Computed values

InGa7As8 [F-43m], self-trapped hole
functional: DFT-r2SCAN
remark: no self-trapped carrier was found
self-trapping energy: 0.00 eV